{"formula": "free-standing (110) slab of polar orthorhombic (Pca21) HfO₂ with 8 cation layers", "case": "polar axis [001], HCl-covered surfaces (1 HCl/36 Å² each)", "xc": "one-shot HSE06 on r2SCAN+rVV10 orbitals and geometries", "remark": "not checked against measurements; sensitive to the arrangement of H; the k-mesh can miss a band edge", "ionisation energy I (mean of top and bottom faces) [eV]": 8.64, "E_vac − E_CBM averaged over both faces [eV]": 2.64, "calculated bandgap (counting any surface states) [eV]": 6.00}
{"formula": "(111)-cut slab of cubic ZrO₂ (P-43m) with 8 cationic layers and vacuum on both sides", "case": "unpassivated, symmetry enforced", "xc": "r2SCAN+rVV10", "remark": "not checked against measurements; keeps its phase only while its symmetry is held; the k-mesh can miss a band edge", "ionisation energy I measured to the upper of the slab's two vacuum levels [eV]": 7.04, "surface ionization potential on the side where the vacuum level lies lower [eV]": 6.96, "electron affinity E_ea of the termination with the higher vacuum energy [eV]": 2.98, "electron affinity E_ea of the termination with the lower vacuum energy [eV]": 2.89, "calculated bandgap (counting any surface states) [eV]": 4.07}
{"formula": "slab model of the monoclinic Hf₀.₅Zr₀.₅O₂ (111) surface (P21/c, free-standing, 3 cation layers)", "case": "Hf/Zr alternating plane by plane, after adsorption of 4 H₂O per side per 49 Å² cell", "xc": "HSE06 on r2SCAN+rVV10 geometries", "remark": "this method missed its lab check; sensitive to the arrangement of H; the k-mesh can miss a band edge", "ionisation energy from the bulk band edge (face with the higher vacuum level) [eV]": 7.10, "E_vac − E_VBM(bulk) on the side with the lower vacuum level [eV]": 6.99}
{"formula": "freestanding Al₂O₃ thin film with (100) surfaces and 6 cation layers derived from the bulk θ structure (C2/m)", "case": "2×1 slab supercell, top and bottom each binding 2 H₂O per 33 Å² cell, (hkl) in the 11.8 × 2.9 × 5.6 Å setting", "xc": "one-shot HSE06 on r2SCAN+rVV10 orbitals and geometries", "remark": "this method missed its lab check; sensitive to the arrangement of H; the k-mesh can miss a band edge", "mean bulk-based ionization potential (IP) of the top and bottom surfaces [eV]": 6.88}